1. Ir5In (space group P-62m, hexagonal), same cell size and shape as Pt5In: OFR2 average DOS within approximately ±0.2 eV of the Fermi level 0.954 states/eV per atom
2. CuPdNi2 (space group P2/m): optB88-vdW (remark: doubtful: it includes the strain energy of another functional's geometry) alloy formation enthalpy from the R-3m parent compounds PdNi and CuNi 0.557 meV atom⁻¹
3. CdHgZn2S4 (space group R3m, rhombohedral): DFT (r2SCAN) E_f -0.73 eV atom⁻¹
4. anti-NiAs-type niobium nitride: PBEsol+DMFT max. long-lived d moment (PM state) 0.000 Bohr magnetons, largest instantaneous d-shell moment m_inst 1.565 Bohr magnetons, effective mass enhancement 1.074
5. rubidium tribromide (RbBr3) (space group P-1, triclinic): PET-OMAD-S (machine-learned potential) (remark: without LO-TO splitting) top zone-centre optical mode 175 cm-1
6. TiIrNiZn (space group I-4m2): DFT (PBEsol) electrical resistivity at 300 K 12.0 μΩ·cm
7. CuHg2AlSe3S (space group Cm, monoclinic): hybrid DFT (HSE06) electron effective mass m* 0.10 m_0
8. TaRh3Zn2 (space group P4/mmm, tetragonal): r2SCAN+SOC E_f -0.56 eV atom⁻¹
9. magnesium orthovanadate (Mg3V2O8) (space group Cmce, orthorhombic), +3.6% uniaxial deformation along [001], cell otherwise fixed: DFT (PBEsol) strain-induced change in total energy 8.213 meV atom⁻¹, applied uniaxial stress (σ > 0 for tension) 6.353 GPa
10. Sr4GeTeI2 (space group P2/m), -3% uniaxial strain along [100]: DFT (r2SCAN) (remark: without LO-TO splitting) top zone-centre optical mode 169 cm-1
11. gadolinium orthogallate (GdGaO3) (space group C2/m, monoclinic): DFT (PBEsol) (remark: doubtful: the cell and its end members may not have kept one structure) alloy formation enthalpy from the C2/m parent compounds Ga2O3 and Gd2O3 127.2 meV atom⁻¹
12. Zn3In3AsP2Te3 (space group Cm, monoclinic): hybrid DFT (HSE06) average volume per atom 27.8 A^3/atom
13. K3BrI2 (space group P-3m1, trigonal): N12 average volume per atom 42.1 A^3/atom
14. Y2BiO2 (space group I4/mmm), +4.5% uniaxial strain along [100]: DFT (PBEsol) (remark: without LO-TO splitting) top zone-centre optical mode 528 cm-1
15. ZrCuIn (space group P63mc, hexagonal), same cell size and shape as ZrAuIn: rev-vdW-DF2 average DOS within approximately ±0.2 eV of the Fermi level 0.367 states/eV per atom
16. Sr4ZnCdAs4 (space group Cm, monoclinic), same cell size and shape as Ca4ZnCdAs4: vdW-DF2 calculated E_gap 0.57 eV
17. VZr2Se2S4 (space group C2/m, monoclinic): rVV10 bulk modulus B_0 39 GPa
18. ordered ZnS0.4Te0.6 (space group R3m, rhombohedral): DFT (r2SCAN) unit cell dimension a 4.129 Å, c lattice constant 50.52 Å, crystallographic density D_x 5.167 g/cm3, mean distance to the closest neighbouring atom 2.458 Å
19. Ca2RhN2 (space group I4/mmm, tetragonal): SevenNet-l3i5 (machine-learned potential) lowest ω_opt(Γ) (< 0 if imaginary) 127.5 cm-1
20. Sc6Ga2C (space group Fm-3m, cubic): DFT (PBEsol) bulk modulus B_0 81 GPa
21. Sc2InAlN4 (space group C2/m), -0.8% uniaxial strain along [100]: BEEF-vdW calculated E_gap 1.65 eV
22. TlAuI2 (space group C2/m, monoclinic): DFT (LDA) hole effective mass (harmonic mean over directions) 0.614 m_0
23. Au2AgSn2 (space group P-3m1), on the lattice of Pd2AgSn2: SOGGA (remark: doubtful) average DOS within approximately ±0.2 eV of the Fermi level 0.343 states/eV per atom
24. TiAl3-type VPd3, shear strain of +1.5% between the [100] and [001] directions: SevenNet-l3i5 (machine-learned potential) (remark: without LO-TO splitting) top zone-centre optical mode 229 cm-1
25. TiZrGe (space group I4/mmm): DFT (PBEsol) (remark: without LO-TO splitting) top zone-centre optical mode 273 cm-1
26. Nb2ZrTiS4Se4 (space group C2/m, monoclinic): optB88-vdW average volume per atom 22.0 A^3/atom
27. ZnTlF6 (space group P-1, triclinic), same cell size and shape as HgTlF6: r2SCAN+D3(BJ)+SOC calculated E_gap 0.00 eV
28. Rb2NiBr5 (space group I4mm, tetragonal), same cell size and shape as Cs2NiBr5: MS1 calculated E_gap 0.75 eV
29. InAl3Sb4 (space group I-42m): DFT (r2SCAN) average volume per atom 30.8 A^3/atom
30. RbCsY2Se4 (space group P-6m2, hexagonal): PET-OMAD-S (machine-learned potential) (remark: without LO-TO splitting) top zone-centre optical mode 229 cm-1
31. KTlBa2Br6 (space group R3, rhombohedral): r2SCAN+rVV10 E_f -2.21 eV atom⁻¹
32. MoCu3 (space group Pmmn, orthorhombic): DFT (r2SCAN) calculated E_gap 0.00 eV